trigonal In8P4As3Sb in P3m1, S_As (site 3 of 3), 1 of 9 replaced
functional: r²SCAN
substitution energy: 0.18 eV

tetragonal LaZn2Al2 in I4/mmm, Hg_Al, 1 of 10 replaced
functional: AM05
remark: doubtful: it includes the strain energy of another functional's geometry
substitution energy: 0.00 eV

CuAl2-type AgIn2, Hf_In, 1 of 16 replaced
functional: PBEsol
substitution energy: 0.46 eV

Ba5Bi2OSe in P4/mmm, Br substituting for Se, 1 in 4
functional: PET-OMat-S (machine-learned potential)
substitution energy: -0.02 eV

tetragonal BaPdN in P42/mmc, Cl_N, 1 of 8 replaced
functional: HSE06
remark: doubtful: it includes the strain energy of another functional's geometry
substitution energy: -1.83 eV

tetragonal BaNb7O9 in P4/mmm, Se_O (site 1 of 4), 1 of 18 replaced
functional: r2SCAN+rVV10
substitution energy: 4.60 eV

Hf4SbAs2P in P-6m2, Sn substituting for Sb, 1 in 4
functional: PBEsol
substitution energy: 0.66 eV

Hf3Zr2C4N in R-3m, O substituting for N, 1 in 4
functional: MACE-MPA-0 (machine-learned potential)
substitution energy: -1.85 eV